Compound  Space group  Method  Remark  Energy of mixing from PtNiAgAl3 and PtNiIrAl3 in the P4mm structure [meV/atom]
Pt2Ni2AgIrAl6  I4mm  DFT (PBEsol)  doubtful: the cell and its end members may not have kept one structure  14.90